Computed values

With HSE06 hybrid DFT, we obtain for the point defect Sb_Si in α-quartz SiO2 (each chemical potential set to the energy per atom of the pure element) (remark: not checked against measurements) a ΔHf (EF = E_VBM + Eg/2) of 7.21 eV, a most stable charge state with the Fermi level at midgap of 0.00 e, an energy of formation for net charge +1 with the electron chemical potential at the VBM of 3.58 eV, an energy of formation for net charge 0 with the electron chemical potential at the VBM of 7.21 eV and an energy of formation for net charge -1 with the electron chemical potential at the VBM of 11.17 eV. Calculations on the point defect As_P in zinc-blende BP (space group No. 216) (each chemical potential set to the energy per atom of the pure element) with rev-vdW-DF2 with HSE06 band edges (remark: not checked against measurements) yield a ΔHf (EF = E_VBM + Eg/2) of 0.91 eV and a most stable charge state with the Fermi level at midgap of 0.00 e. Calculations on the point defect Mo_i in zinc-blende SiC (each chemical potential set to the energy per atom of the pure element) with r2SCAN with HSE06 band edges (remark: a lower state may be missing; not checked against measurements) yield a ΔHf (EF = E_VBM + Eg/2) of 8.91 eV and a most stable charge state with the Fermi level at midgap of 1 e. With HSE06 hybrid DFT, we obtain for the point defect Na_Zn in ZnTe (each chemical potential set to the energy per atom of the pure element) (remark: not checked against measurements) a ΔHf (EF = E_VBM + Eg/2) of 0.19 eV, a most stable charge state with the Fermi level at midgap of -1 e, an energy of formation for net charge 0 with the electron chemical potential at the VBM of 1.11 eV and an energy of formation for net charge -1 with the electron chemical potential at the VBM of 1.35 eV. Calculations on interstitial Mo in Dy2O3 (space group Ia-3) (with the pure elements as reservoirs) with r2SCAN with HSE06 band edges (remark: a lower state may be missing; an unsure finite-size correction; the guest's 4f shell is frozen; not checked against measurements) yield a ΔHf (EF = E_VBM + Eg/2) of 3.20 eV and a most stable charge state with the Fermi level at midgap of 3 e. With rev-vdW-DF2 with HSE06 band edges, we obtain for P on Zr's site in ZrO2 (space group P42/nmc) (with the pure elements as reservoirs) (remark: not checked against measurements) a ΔHf (EF = E_VBM + Eg/2) of 4.87 eV and a most stable charge state with the Fermi level at midgap of 1 e. With rev-vdW-DF2 with HSE06 band edges, we obtain for the point defect Zr_Al in CuAu-ordered Ga0.5Al0.5As (chemically ordered alloy, elemental reservoirs (Δμi = 0 for all species)) (remark: not checked against measurements) a ΔHf (EF = E_VBM + Eg/2) of 1.10 eV and a most stable charge state with the Fermi level at midgap of 1 e. With rev-vdW-DF2 with HSE06 band edges, we obtain for the point defect Cd_Al in AlN (each chemical potential set to the energy per atom of the pure element) (remark: not converged with the cell's size; not checked against measurements) a ΔHf (EF = E_VBM + Eg/2) of 4.85 eV and a most stable charge state with the Fermi level at midgap of -1 e. With r2SCAN with HSE06 band edges, we obtain for the point defect Be_Ga in monoclinic ordered Ga0.125Al0.875N (space group No. 8) (chemically ordered alloy, elemental reservoirs (Δμi = 0 for all species)) (remark: not checked against measurements) a ΔHf (EF = E_VBM + Eg/2) of -0.09 eV and a most stable charge state with the Fermi level at midgap of -1 e. With r2SCAN with HSE06 band edges, we obtain for the point defect H_O in orthorhombic ordered Hf0.5Zr0.5O2 (space group No. 65) (site 4g, 1 × Hf + 2 × Zr, mean distance 2.10 Å, all Δμ = 0 relative to the elemental phases) (remark: not checked against measurements) a ΔHf (EF = E_VBM + Eg/2) of 4.17 eV and a most stable charge state with the Fermi level at midgap of 1 e. With rev-vdW-DF2 with HSE06 band edges, we obtain for the point defect Mn_i in α-Al2O3 (space group No. 167) (each chemical potential set to the energy per atom of the pure element) (remark: a lower state may be missing; not checked against measurements) a ΔHf (EF = E_VBM + Eg/2) of 5.61 eV and a most stable charge state with the Fermi level at midgap of 2 e. With HSE06 hybrid DFT, we obtain for the point defect Mo_Y in trigonal YOF (each chemical potential set to the energy per atom of the pure element) (remark: a hybrid suits this metal reservoir poorly; not checked against measurements) a ΔHf (EF = E_VBM + Eg/2) of 6.31 eV, a most stable charge state with the Fermi level at midgap of 1 e, an energy of formation for net charge +3 with the electron chemical potential at the VBM of -1.63 eV, an energy of formation for net charge +2 with the electron chemical potential at the VBM of 0.34 eV, an energy of formation for net charge +1 with the electron chemical potential at the VBM of 3.00 eV and an energy of formation for net charge 0 with the electron chemical potential at the VBM of 7.41 eV.